Crystal & Symmetry & Case & Method & Remark & Result \\
\hline
BaPbTi2O6 & Pmm2, No. 25 & under biaxial strain of +0.8% in the (010) plane & GGA-PBEsol & - & maximum first-shell bond length around lead 2.819 Å; εzz (z normal to the (010) plane) -0.520 % \\
cerussite (PbCO3) & Pnma & +2% biaxial strain in the (001) plane & GGA-PBE & - & maximum first-shell bond length around lead 2.862 Å; εzz (z normal to the (001) plane) -2.113 % \\
Cs2PbSnI6 & Pmc2_1, No. 26 & under biaxial strain of +0.75% in the (001) plane & LDA & - & maximum first-shell bond length around lead 3.318 Å; εzz (z normal to the (001) plane) -0.875 % \\
lead zirconate titanate 50/50 & Pmm2, No. 25 & under biaxial strain of -1% in the (001) plane & GGA-PBEsol & - & maximum first-shell bond length around lead 2.875 Å; εzz (z normal to the (001) plane) 1.851 % \\
LiPbAlBi2 & Pmmm, No. 47 & under biaxial strain of +2.4% in the (001) plane & LDA & - & maximum first-shell bond length around lead 3.515 Å; εzz (z normal to the (001) plane) -2.172 % \\
BaPbSn2O6 & Amm2, No. 38 & under biaxial strain of -1.6% in the (001) plane & GGA-PBE & - & maximum first-shell bond length around lead 2.455 Å; εzz (z normal to the (001) plane) 1.060 % \\
SrPbTi2O6 & Amm2, No. 38 & - & GGA-PBEsol & - & maximum first-shell bond length around lead 2.510 Å \\
Pb3Ti2SnO9 & Pm, No. 6 & under uniaxial strain of +1.6% in the [010] direction & GGA-PBE & - & maximum first-shell bond length around lead 2.960 Å; ⟨ε⊥⟩ -0.800 % \\
Pb3HfNb2O9 & Cmmm & - & GGA-PBEsol & - & maximum first-shell bond length around lead 2.897 Å \\
ScPb2TaO6 & Amm2 & - & GGA-PBE & - & maximum first-shell bond length around lead 2.476 Å \\
SnPbGeSi & Pmm2, No. 25 & under biaxial strain of -3% in the (001) plane & GGA-PBEsol & - & maximum first-shell bond length around lead 2.688 Å; εzz (z normal to the (001) plane) 2.947 % \\
lead(II) zirconate & Amm2, No. 38 & - & GGA-PBE & - & maximum first-shell bond length around lead 2.673 Å \\
Pb2SSe & - & isolated sheet, biaxially strained in plane by +0.75% & GGA-PBEsol & doubtful & maximum first-shell bond length around lead 3.125 Å \\
PbTeO3 & P21/m & +1% uniaxial strain along [010] & r²SCAN & - & maximum first-shell bond length around lead 2.721 Å; ⟨ε⊥⟩ -0.325 % \\
PbBr2 & Cmce & -0.5% biaxial strain in the (001) plane & rev-vdW-DF2 & - & maximum first-shell bond length around lead 3.056 Å \\
PbBi & C2/m, No. 12 & under uniaxial strain of -0.5% in the [100] direction & GGA-PBE & - & maximum first-shell bond length around lead 3.408 Å; ⟨ε⊥⟩ 0.224 % \\
Pb2TiSnO6 & Pmm2, No. 25 & under biaxial strain of -0.75% in the (001) plane & GGA-PBEsol & - & maximum first-shell bond length around lead 2.851 Å; εzz (z normal to the (001) plane) 1.100 % \\
PbS2O5 & P2_1/c, No. 14 & under biaxial strain of +2% in the (001) plane & GGA-PBEsol & - & maximum first-shell bond length around lead 3.242 Å; εzz (z normal to the (001) plane) -0.068 % \\
PbGeSSe & Pmn2_1, No. 31 & - & GGA-PBEsol & - & maximum first-shell bond length around lead 3.150 Å \\
Pb2LaNbO6 & Pmm2, No. 25 & under uniaxial strain of -2% in the [001] direction & GGA-PBEsol & - & maximum first-shell bond length around lead 2.782 Å; ⟨ε⊥⟩ 0.452 % \\
PbSi2 & C2/m & +0.8% biaxial strain in the (001) plane & GGA-PBE & - & maximum first-shell bond length around lead 3.001 Å; εzz (z normal to the (001) plane) -0.571 % \\
Pb2ZrGeO6 & Amm2 & -2.4% biaxial strain in the (100) plane & GGA-PBEsol & - & maximum first-shell bond length around lead 2.678 Å; εzz (z normal to the (100) plane) 1.883 % \\